Computed values

Calculations on a substitutional aluminum impurity at the silicon site neighboring a substitutional titanium impurity at the silicon site in β-silicon nitride (charge 0, spin 1/2, about C1 symmetry, nucleus: N with 3 Si at 1.74 to 1.76 Å, 2.8 Å from the atom with the most spin) with HSE06 yield an isotropic ¹⁴N hyperfine coupling a of 8.02 MHz, an axial ¹⁴N hyperfine coupling b (A∥ = a + 2b) of 6.78 MHz, a quadrupole coupling eQVzz/h of ¹⁴N of -1.19 MHz, a field-gradient asymmetry η of 0.06, a net spin on the atom (in its Voronoi cell) of 0.119 electrons and a net s spin on the atom (in its PAW sphere) of 0.004 electrons.
With DD-PBE0 on HSE06 geometries, we obtain for a substitutional carbon impurity at the nitrogen site neighboring hydrogen in an interstitial position in h-boron nitride [P6<sub>3</sub>/mmc] (at the measured lattice, charge -1, spin 1/2, about C3v symmetry, nucleus: N with 3 B at 1.43 to 1.48 Å, 2.3 Å from the atom with the most spin, mean of 3 alike) (remark: this charge is never the stable one) an isotropic ¹⁴N hyperfine coupling a of 3.69 MHz, an axial ¹⁴N hyperfine coupling b (A∥ = a + 2b) of 0.91 MHz, a quadrupole coupling eQVzz/h of ¹⁴N of -0.40 MHz and a net spin on the atom (in its Voronoi cell) of 0.018 electrons.
Calculations on a substitutional zirconium impurity at the aluminum site neighboring the nitrogen self-interstitial in w-aluminum nitride (charge -1, spin 1/2, about C1 symmetry, nucleus: N with 2 Al at 1.78 to 1.89 Å and 1 Zr at 2.04 Å, part of the defect and with the most spin) with PBEsol on HSE06 geometries (remark: this charge is never the stable one) yield an isotropic ¹⁴N hyperfine coupling a of 22.2 MHz, an axial ¹⁴N hyperfine coupling b (A∥ = a + 2b) of 18.7 MHz, a quadrupole coupling eQVzz/h of ¹⁴N of 3.08 MHz and a net spin on the atom (in its Voronoi cell) of 0.383 electrons.
Calculations on a substitutional iridium impurity at the gallium site in alpha-gallium(III) nitride (charge -1, spin 3/2, about C3v symmetry, nucleus: N with 3 Ga at 1.90 to 1.91 Å and 1 Ir at 2.14 Å, 2.14 Å from the atom with the most spin, mean of 3 alike) with DD-PBE0 on HSE06 geometries yield an isotropic ¹⁴N hyperfine coupling a of 7.44 MHz, an axial ¹⁴N hyperfine coupling b (A∥ = a + 2b) of 1.38 MHz, a quadrupole coupling eQVzz/h of ¹⁴N of 0.12 MHz and a net spin on the atom (in its Voronoi cell) of 0.172 electrons.
With r2SCAN on HSE06 geometries, we obtain for a substitutional titanium impurity at the hafnium site neighboring nitrogen in an interstitial position in m-hafnia (charge +2, spin 1/2, about C1 symmetry, nucleus: N with 2 O at 1.35 to 1.36 Å, 3 Hf at 2.43 to 2.93 Å and 1 Ti at 2.59 Å, part of the defect and with the most spin) (remark: in a test radical the isotropic part was over 25% off the all-electron value) an isotropic ¹⁴N hyperfine coupling a of 62.7 MHz and an axial ¹⁴N hyperfine coupling b (A∥ = a + 2b) of 42.9 MHz.
Calculations on a substitutional vanadium impurity at the silicon site in Si<sub>2</sub>N<sub>2</sub>O (disilicon dinitride oxide) [Cmc2<sub>1</sub>] (charge -1, spin 1, about C1 symmetry, nucleus: N with 2 Si at 1.67 Å and 1 V at 1.95 Å, 1.95 Å from the atom with the most spin) with PBEsol on HSE06 geometries yield an isotropic ¹⁴N hyperfine coupling a of -4.61 MHz, an axial ¹⁴N hyperfine coupling b (A∥ = a + 2b) of 0.25 MHz and a net spin on the atom (in its Voronoi cell) of 0.039 electrons.